DFT results

Compound & System & Method & Remark & Binding energy (positive if bound) relative to a free CH3 radical (charge 0 before and after) [eV] & Binding energy (positive if bound) relative to a free CH3 radical (Fermi level at the VBM of Si0.75Ge0.25) [eV] & Binding energy (positive if bound) relative to a free CH3 radical (Fermi level at mid-gap of Si0.75Ge0.25) [eV] & Binding energy (positive if bound) relative to a free CH3 radical (Fermi level at the CBM of Si0.75Ge0.25) [eV] \\
\hline
SiO$_2$/Si$_{0.75}$Ge$_{0.25}$(001) strained to Si & Si dangling bond (backed by two Si and one Ge, a centre of the Pb family) with added CH3 near the interface, within Si$_{0.75}$Ge$_{0.25}$, 0.9 Å from interface no. 1 & HISS & one site in one model; the site was built around H, so may be tight; a lower structure may be missing; its depth differs with its charge; not checked against measurements & 2.98 & 2.98 & 2.98 & 2.69 \\